1. interstitial Li near the interface of amorphous Al2O3 on amorphous InGa3Zn2O8, 0.6 Å into the amorphous Al2O3 from interface 2, bonded to 1 Al + 5 O at charge +1: TASK (remark: one site in one model; shallow levels aren't counted) stable charge across the gap of amorphous InGa3Zn2O8 1 e
2. substitutional Sn on an Ga site near the amorphous HfO₂/amorphous InGa₃Zn₂O₈ interface, at a depth of 6.3 Å in amorphous InGa₃Zn₂O₈ from interface 1, 5-fold coordinated by O: HSE (remark: one site in one model; shallow levels aren't counted) stable charge across the gap of amorphous InGa3Zn2O8 1 e